DFT results

Task: estimate the optB88-vdW result for BiFr$_{9}$Sb$_{2}$ in Immm (remark: doubtful: it includes the strain energy of another functional's geometry).
Answer: formation energy from the elements -0.38 eV per atom

Q: What does MS1 give for GaAgPdPt in P4mm (remark: doubtful: it includes the strain energy of another functional's geometry)?
A: The formation energy from the elements is -0.45 eV per atom.